Computed values

Task: estimate the r2SCAN+U result for Sr2Ti6O13 in C2/m.
Answer: shear modulus 62 GPa and Young's modulus 161 GPa

Q: What does Eliashberg theory (on r2SCAN's linear response, with PBEsol's spin-orbit correction) give for monoclinic Ir1 La1 Sr1 in P2$_{1}$/m?
A: The Sommerfeld coefficient γ in r2SCAN, with any correction for spin-orbit coupling is 3.98 mJ/(mol K²), the superconducting temperature by anisotropic Eliashberg theory in r2SCAN, with any correction for spin-orbit coupling is 0.0 K, the electron-phonon coupling λ is 0.289, the superconducting temperature by isotropic Eliashberg theory in r2SCAN, with any correction for spin-orbit coupling is 0.0 K, the product of λ and the phonons' mean square energy in r2SCAN, with any correction for spin-orbit coupling is 23 meV² and the logarithmic mean energy of the phonons that couple is 6.9 meV.

Q: What does DFT-PBEsol give for hexagonal niobium(II) sulfide in P$\bar{6}$m2?
A: The energy of formation is -1.09 eV/atom.

Q: What does r2SCAN, at 300 K with vibrations give for orthorhombic Cu1 In2 Sm1 in Cmcm?
A: The volume at 300 K with vibrations by r2SCAN is 22.29 Å³ per atom.

Task: estimate the DFT (r2SCAN) result for Cr3B4 in Immm.
Answer: shear modulus 195 GPa and Young's modulus 449 GPa

Q: What does DFT (r2SCAN) give for monoclinic Li4 Ni3 O16 Te2 Ti3 in Cm?
A: The largest atomic moment is 1.62 μB, the magnetisation is 0.00 T and the lead of parallel spins over the best other order is -7 meV per magnetic atom.

Q: What does PBEsol, harmonic give for SrIr4Ge2 in P42/mnm (element: Ge)?
A: The root-mean-square displacement of Ge along one axis at 298 K by PBEsol is 0.0657 Å.

Task: estimate the hybrid DFT (HSE06) result for monoclinic As4 Ba3 Si2 in C2/c.
Answer: least vertical distance from the electrons' band to the next, near its edge, in HSE06, up to 5 eV 0.13 eV

Task: estimate the DFT (r2SCAN) result for a (031) slab of orthorhombic Er3 Ni6 Sn5 in Immm (spin-restricted).
Answer: work function 3.92 eV

Task: estimate the DFT (r2SCAN) result for hexagonal B1 F2 O3 Ra1 Sc1 in P$\bar{6}$2c.
Answer: bulk modulus 64 GPa

Task: estimate the DFT (r2SCAN) result for Sc3Se2S2 in R-3m.
Answer: volume 21.8 Å³/atom

Q: What does DFT (r2SCAN) give for monoclinic C3 N4 Zr8 in C2/m?
A: The volume is 13.3 Å³/atom.

Task: estimate the r2SCAN+rVV10 result for cubic ordered Sr$_{0.75}$Ca$_{0.25}$O in Pm$\bar{3}$m.
Answer: computed band gap 3.77 eV

Q: What does hybrid DFT (HSE06) give for cubic Ba2 O6 Ta1 Tl1 in Fm$\bar{3}$m?
A: The computed band gap is 3.96 eV.

Task: estimate the r2SCAN+rVV10 result for cubic Bi2 Mg1 in Fd$\bar{3}$m.
Answer: density 7.60 g/cm³, energy above competing phases 513 meV/atom, cohesive energy 1.96 eV/atom and states at Fermi level 0.91 per eV per atom

Task: estimate the DFT (r2SCAN) result for a (010) slab of orthorhombic B1 Bi2 O5 in Cmc2$_{1}$ (remark: perhaps lowered by a distortion).
Answer: surface energy 0.51 J/m2